{"compound": "CsCu2Cl2I", "space_group": "P21/m", "method": "HSE06 hybrid DFT", "theoretical band gap [eV]": 3.48}
{"compound": "Mg2ZrCu4Ge", "space_group": "P4/mmm", "method": "DFT (PBEsol)", "lowest optical-branch frequency at the BZ center (negative for an imaginary mode) [cm-1]": 69.65}